Q: What does RPBE on r²SCAN+rVV10 geometries give for the short-circuited Ru(0001)/Pca2_1-Hf0.5Zr0.5O2(111)/Ru(0001) heterostructure (6 cation planes thick, ordered alloy, hcp Ru strained to fit the film, abrupt single-domain model, polarization counted from cubic fluorite, with Nb in place of all the outermost cations and 1/2 O added for each outermost cation at its top interface, at the top electrode) (remark: the same calculation in r2SCAN+rVV10 missed its lab check; includes any change in the interface's bonding)?
A: The electron barrier change ΔΦn upon polarization switching (away from the electrode minus toward it) is -0.32 eV.

Q: What does TASK on r²SCAN+rVV10 geometries give for a T-phase (P4mm) KNbO3 (001) layer between two grounded Ir (001) contacts (17 cation planes thick, ending in NbO2, fcc Ir strained to fit the film, abrupt single-domain model) (remark: the same calculation in r2SCAN+rVV10 missed its lab check; sensitive to the k-mesh; carriers spilled into the film in r2SCAN+rVV10, so barriers and fields reflect a pinned band edge, not the interface; includes any change in the interface's bonding)?
A: The electron barrier change ΔΦn upon polarization switching (away from the electrode minus toward it) is 0.88 eV.